DFT results

According to r2SCAN meta-GGA, a (0 0 1) slab of LaRhSn$_2$ (space group No. 63) (4.6 Å thick film) has a surface formation energy of 1.0 J/m^2. At the GGA-PBEsol level, a Mn$_{\mathrm{Fe}}$ center in FeCoB$_2$ (space group No. 38) (substituted fraction x = 1/6) shows a cell length a of 2.985 Å, a cell length b of 2.833 Å, a unit-cell edge length c of 7.260 Å, an average distance from the dopant site to its 7 nearest neighbors of 2.119 Å and a lattice volume change on a per-atom basis of 0.458 %. At the r2SCAN meta-GGA level, Al$_5$NAs$_4$ (space group No. 8) shows a heat of formation of -0.7 eV atom⁻¹. According to GGA-PBEsol, a v$_{\mathrm{Ni}}^{×}$ center (site 1 of 4) in ScNi$_8$Au$_3$ (space group No. 160) (periodic cell with 36 atoms) has a mean radial displacement of the defect's first coordination shell (positive outward) of -0.072 Å and a largest displacement magnitude among host-lattice atoms of 0.090 Å. According to GGA-PBEsol, MgMnO$_2$ (space group No. 11) has a highest spin moment of any atom of 4.309 μB. At the r2SCAN+rVV10 level, Hf3Cr2N5 (space group I4/mmm) shows a magnetic moment of 0.6 Bohr magnetons per atom. According to GGA-PBEsol, the (101) surface of U2BiN2 (space group I4/mmm) (7.4 Å film) has a DOS within ~0.2 eV of E$_F$ of 1.775 states/eV per atom, a spin polarization near the Fermi level of 92.81 % and a highest spin moment of any atom of 1.300 μB. At the r2SCAN+rVV10 level, a P$_{\mathrm{i}}^{×}$ center in ScNi$_2$P$_2$ (space group No. 164) (30-atom supercell, elemental reference states) shows a formation energy E$_f$ of 1.6 eV. At the MACE-MPA-0 (machine-learned potential) level, a N$_{\mathrm{i}}^{×}$ center in Ti$_3$VC$_2$ (space group No. 194) (48-atom supercell, elemental reference states) (remark: doubtful: the cells may differ in a second way, such as a distortion that only some of them made, so their differences needn't come from the stated change) shows a formation energy E$_f$ of -3.7 eV. At the MACE-MPA-0 (machine-learned potential) level, a (11$\bar{2}$0) slab of delafossite ScAgO$_2$ (space group No. 166) (4.8 Å thick film) shows a surface formation energy of 1.0 J/m^2. At the DFT-LDA level, a (1 0 0) slab of ordered Si$_{0.5}$Ge$_{0.5}$ (space group No. 58) (11.1 Å slab, dangling bonds saturated with H) shows an E$_{vac}$ − E$_{CBM}$ of 3.7 eV. At the vdW-DF2 level, a (1 0 0) slab of YNbSi (space group No. 139) (3.9 Å thick film) shows a DOS within ~0.2 eV of E$_F$ of 1.304 states/eV per atom. According to rMS-RPBEl, a (0 0 1) slab of Ti$_6$C$_2$O (space group No. 136) (18.3 Å thick film) (remark: doubtful: it includes the strain energy of another functional's geometry) has a surface formation energy of 3.1 J/m^2. At the HISS+SOC level, AlB2-type BaGa2 (space group P6/mmm) shows a calculated energy gap of 0.0 eV. At the optPBE-vdW level, MgSc$_5$Se$_6$ (space group No. 12) shows a DOS within ~0.4 eV of E$_F$ of 0.593 states/eV per atom. According to WC, an Ag$_{\mathrm{Ir}}$ center in Ir$_4$Cu (space group No. 87) (doped with 25% silver) has a DOS within ~0.4 eV of E$_F$ of 0.991 states/eV per atom. At the HSE06 hybrid DFT level, Ag8Al3Ga3 (space group Pm) shows an average volume per atom of 17 Å³ per atom. According to SCAN+rVV10, Ti$_3$V$_5$Cr$_{16}$ (space group No. 215) (remark: doubtful: it includes the strain energy of another functional's geometry) has an E$_{mix}$ (ref. TiCr$_2$ and VCr$_2$, both Fd$\bar{3}$m) of -11.16 meV per atom. According to HSE06 hybrid DFT, the (110) surface of Ti3FeIr2 (space group P4/mmm) (10.3 Å film) (remark: doubtful: it includes the strain energy of another functional's geometry) has a surface formation energy of 2.6 J/m^2. At the PET-OMat-S (machine-learned potential) level, a (0 0 1) slab of HfCrP (space group No. 62) (14.9 Å thick film) shows a surface formation energy of 2.1 J/m^2. At the r2SCAN meta-GGA level, a (1 1 0) slab of TaIr$_8$ (space group No. 139) (11.6 Å thick film) shows a calculated energy gap of 0.0 eV. At the r2SCAN meta-GGA level, ordered Mg$_{0.25}$Cd$_{0.5}$Hg$_{0.25}$Se$_{0.25}$Te$_{0.75}$ (space group No. 1) shows a heat of formation of -0.6 eV atom⁻¹. According to r2SCAN+rVV10, a v$_{\mathrm{Al}}^{×}$ center (next to 9 Al and 3 Ni) in NiCuAl$_2$ (space group No. 8) (periodic cell with 36 atoms) has a DOS within ~0.4 eV of E$_F$ of 0.518 states/eV per atom. According to r2SCAN+rVV10, a (10$\bar{1}$0) slab of Ca$_3$RhGa$_3$Ge$_2$ (space group No. 189) (17.8 Å thick film) has a work function Φ of 3.0 eV.